Calculated properties

PET-OMAD-S (machine-learned potential) run on ordered Mg0.75Zn0.25O in P4/mmm, uniaxial strain ∥ [001]: -3% finished: volume = 9.4 Å^3/atom
rigid-ion Morse (force field) run on AlMgO4Sc in R3m, external pressure of 8 GPa finished: lowest ω_opt(Γ) (< 0 if imaginary) = 148.5 cm⁻¹